Computed values

Pb adatom on Pd(100) by PBEsol => adatom–surface-atom exchange energy 0.562 eV